{"formula": "Co3Ru3Ta2", "sg": "Pmmm, orthorhombic", "xc": "PET-OMat-S (machine-learned potential)", "lowest optical phonon frequency at Γ (imaginary shown as negative) [cm-1]": 101.0}
{"formula": "Au3CuI4", "sg": "R-3m", "xc": "PET-OMat-S (machine-learned potential)", "lowest optical phonon frequency at Γ (imaginary shown as negative) [cm-1]": -41.67}
{"formula": "SrHI", "sg": "P4/nmm", "xc": "PBE+D3(BJ)", "lowest optical phonon frequency at Γ (imaginary shown as negative) [cm-1]": 66.87, "average high-frequency dielectric constant": 4.513, "polarization-averaged long-wavelength refractive index": 2.124, "Δn (ne − no)": 0.018}
{"formula": "RuNi", "sg": "P4/mmm", "case": "+4.5% shear strain between [001] and [100]", "xc": "PBEsol", "lowest optical phonon frequency at Γ (imaginary shown as negative) [cm-1]": 166.7}
{"formula": "HgMoTa2", "sg": "Fm-3m, cubic", "xc": "PET-MAD-S 1.6 (machine-learned potential)", "lowest optical phonon frequency at Γ (imaginary shown as negative) [cm-1]": 117.1}
{"formula": "GaTlPAs", "sg": "Pmm2, orthorhombic", "case": "uniaxial strain ∥ [001]: +2%, transverse dimensions constant", "xc": "PBEsol", "lowest optical phonon frequency at Γ (imaginary shown as negative) [cm-1]": 49.44}
{"formula": "InBP2", "sg": "P3m1, trigonal", "xc": "PET-OMat-S (machine-learned potential)", "lowest optical phonon frequency at Γ (imaginary shown as negative) [cm-1]": 101.4}
{"formula": "purple plague (Al2Au)", "sg": "Fm-3m, cubic", "case": "ε_[001] = -1.5%, uniaxial", "xc": "PBE", "lowest optical phonon frequency at Γ (imaginary shown as negative) [cm-1]": 222.1}
{"formula": "GaInSb2", "sg": "P3m1, trigonal", "xc": "PET-OMAD-S (machine-learned potential)", "lowest optical phonon frequency at Γ (imaginary shown as negative) [cm-1]": 33.88}
{"formula": "zinc-blende InAs", "sg": "F-43m", "case": "+3% biaxial strain in the (110) plane", "xc": "PBE", "lowest optical phonon frequency at Γ (imaginary shown as negative) [cm-1]": 184.6}
{"formula": "SnSSe", "case": "sheet, +1.2% biaxial strain in its plane", "xc": "PET-MAD-S 1.6+D3(BJ) (machine-learned potential)", "lowest optical phonon frequency at Γ (imaginary shown as negative) [cm-1]": 132.2}
{"formula": "SiGe7", "sg": "P-43m, cubic", "case": "+2% biaxial strain parallel to (110)", "xc": "MACE-MPA-0 (machine-learned potential)", "lowest optical phonon frequency at Γ (imaginary shown as negative) [cm-1]": 80.31}
{"formula": "PbFCl-type LaOCl", "case": "-1.5% biaxial strain parallel to (001)", "xc": "PBE", "lowest optical phonon frequency at Γ (imaginary shown as negative) [cm-1]": 109.9, "average high-frequency dielectric constant": 4.295, "polarization-averaged long-wavelength refractive index": 2.072, "Δn (ne − no)": -0.065}
{"formula": "Li6CS", "sg": "P-6m2, hexagonal", "xc": "PET-OMat-S (machine-learned potential)", "lowest optical phonon frequency at Γ (imaginary shown as negative) [cm-1]": 119.6}
{"formula": "BiPb2", "sg": "P6/mmm, hexagonal", "xc": "PBEsol", "lowest optical phonon frequency at Γ (imaginary shown as negative) [cm-1]": -30.43}
{"formula": "Ta3SnTe6", "sg": "P63/mcm", "xc": "MACE-MPA-0 (machine-learned potential)", "lowest optical phonon frequency at Γ (imaginary shown as negative) [cm-1]": 17.58}
{"formula": "FeSi-type CoSi", "case": "[001], [110] shear strain component = +1.5%", "xc": "GFN1-xTB (tight binding)", "lowest optical phonon frequency at Γ (imaginary shown as negative) [cm-1]": 165.3}
{"formula": "InSb-I", "case": "ε_[111] = -1%, uniaxial", "xc": "PET-MAD-S 1.6 (machine-learned potential)", "lowest optical phonon frequency at Γ (imaginary shown as negative) [cm-1]": 176.0}
{"formula": "Zn13Mg", "sg": "Fm-3c, cubic", "xc": "SevenNet-l3i5 (machine-learned potential)", "lowest optical phonon frequency at Γ (imaginary shown as negative) [cm-1]": -81.31}
{"formula": "AlGaAsSb", "sg": "R3m, rhombohedral", "case": "+2% (10-10) biaxial strain, out-of-plane dimension fixed", "xc": "PET-MAD-S 1.6 (machine-learned potential)", "lowest optical phonon frequency at Γ (imaginary shown as negative) [cm-1]": 63.07}
{"formula": "Ag2SrSi2", "sg": "I4/mmm, tetragonal", "case": "+2% (001) biaxial strain, out-of-plane dimension fixed", "xc": "PET-OMAD-S (machine-learned potential)", "lowest optical phonon frequency at Γ (imaginary shown as negative) [cm-1]": 76.92}
{"formula": "SrCaF4", "sg": "P4/mmm", "xc": "PBEsol", "lowest optical phonon frequency at Γ (imaginary shown as negative) [cm-1]": 144.9}
{"formula": "GaInN2", "sg": "P3m1, trigonal", "case": "6 GPa", "xc": "GFN1-xTB (tight binding)", "lowest optical phonon frequency at Γ (imaginary shown as negative) [cm-1]": 75.04}
{"formula": "dhcp Al", "case": "+2% biaxial strain parallel to (0001)", "xc": "CHGNet 0.3.0 (machine-learned potential)", "lowest optical phonon frequency at Γ (imaginary shown as negative) [cm-1]": 42.78}
{"formula": "Sn3SeTe2", "sg": "P-3m1, trigonal", "xc": "PET-OMAD-S (machine-learned potential)", "lowest optical phonon frequency at Γ (imaginary shown as negative) [cm-1]": 28.82}
{"formula": "GeS", "sg": "R3m, rhombohedral", "case": "-3% (0001) biaxial strain, out-of-plane dimension fixed", "xc": "LDA", "lowest optical phonon frequency at Γ (imaginary shown as negative) [cm-1]": 109.5}
{"formula": "AlSb", "sg": "Pmmn, orthorhombic", "case": "+1.6% biaxial strain parallel to (100)", "xc": "r²SCAN", "remark": "doubtful: differences from other cells or methods may come from unequal k-meshes, smearings or other settings", "lowest optical phonon frequency at Γ (imaginary shown as negative) [cm-1]": 139.1}
{"formula": "CuLiS", "sg": "P63/mmc, hexagonal", "case": "+3% biaxial strain parallel to (0001)", "xc": "PBE", "lowest optical phonon frequency at Γ (imaginary shown as negative) [cm-1]": 33.67}
{"formula": "CrNb4N5", "sg": "I4/mmm, tetragonal", "xc": "PET-OMat-S (machine-learned potential)", "remark": "not the ground state", "lowest optical phonon frequency at Γ (imaginary shown as negative) [cm-1]": -152.3}
{"formula": "Al4P3As", "sg": "Cm", "xc": "PET-OMat-S (machine-learned potential)", "lowest optical phonon frequency at Γ (imaginary shown as negative) [cm-1]": 87.53}
{"formula": "AlGaInAs3", "sg": "P3m1, trigonal", "case": "ε_[11-20] = +0.75%, uniaxial", "xc": "PBE", "lowest optical phonon frequency at Γ (imaginary shown as negative) [cm-1]": 44.84}
{"formula": "Hf2PbBaO6", "sg": "P4/mmm, tetragonal", "case": "-1.5% biaxial strain parallel to (001)", "xc": "MACE-MPA-0 (machine-learned potential)", "lowest optical phonon frequency at Γ (imaginary shown as negative) [cm-1]": -74.07}